Simulation summary

With PBE0-D3(BJ), we obtain for the gas-phase reaction Ru(C6H6)(dmbd) → Ru(dmbd) + C6H6 (dmbd: 2,3-dimethylbutadiene) a shortest Ru-C distance to the leaving ligand in the reactant of 2.189 Å, a longest Ru-C distance to the leaving ligand in the reactant of 2.222 Å, a total Wiberg-Mayer bond order to the leaving ligand of 1.87, a Bader charge on the leaving ligand in the reactant of -0.21 e and an electronic dissociation energy to unrelaxed fragments of 333 kJ/mol.